DFT results

- O3 adsorbed on bare ZrN(100), coverage 0.73 per nm², intact: vdW-DF2 (remark: at best metastable, as a reacted form is lower in r2SCAN+rVV10) shortest bond from adsorbate O to surface Zr 2.30 Å